DFT results

crystal	symmetry	functional	effective mass of electrons [m_e]
RbTlGeSe2S	C2/m	r²SCAN+rVV10	1.10